First-principles data

| Compound | Space group | Method | Result |
|---|---|---|---|
| trigonal GaIn₂Au₆ | P-3m1 | DFT (r2SCAN) | interband contribution to ε2 at 3 eV 9.7; interband contribution to ε2 at 5 eV 4.9 |
| tetragonal InAuZr₆ | P4/mmm | DFT (r2SCAN) | interband contribution to ε2 at 3 eV 11; interband contribution to ε2 at 5 eV 6.1 |
| Mg3ZnAl | C2/m | DFT (r2SCAN) | interband contribution to ε2 at 3 eV 6.9; interband contribution to ε2 at 5 eV 1.3 |
| rhombohedral CdPd₄Sc₃ | R-3m | DFT (r2SCAN) | interband contribution to ε2 at 0.5 eV 92; interband contribution to ε2 at 0.75 eV 34; interband contribution to ε2 at 1 eV 18; interband contribution to ε2 at 1.25 eV 9.9; interband contribution to ε2 at 1.5 eV 7.1; interband contribution to ε2 at 2 eV 5.8 |
| tetragonal Pt₆La₂SiB | I4mm | DFT (r2SCAN) | interband contribution to ε2 at 0.5 eV 21; interband contribution to ε2 at 0.75 eV 23; interband contribution to ε2 at 1 eV 30; interband contribution to ε2 at 1.25 eV 33; interband contribution to ε2 at 1.5 eV 33; interband contribution to ε2 at 2 eV 22 |
| Hf2Ta2Ru | I4/mmm | DFT (r2SCAN) | interband contribution to ε2 at 0.5 eV 67; interband contribution to ε2 at 0.75 eV 48; interband contribution to ε2 at 1 eV 34; interband contribution to ε2 at 1.25 eV 23; interband contribution to ε2 at 1.5 eV 19; interband contribution to ε2 at 2 eV 20 |
| orthorhombic AlTc₄Ti | Cmmm | DFT (r2SCAN) | interband contribution to ε2 at 0.5 eV 48; interband contribution to ε2 at 0.75 eV 38; interband contribution to ε2 at 1 eV 35; interband contribution to ε2 at 1.25 eV 30; interband contribution to ε2 at 1.5 eV 30; interband contribution to ε2 at 2 eV 38 |
| orthorhombic AlZr₃O | Cmcm | DFT (r2SCAN) | interband contribution to ε2 at 3 eV 13; interband contribution to ε2 at 5 eV 7.5 |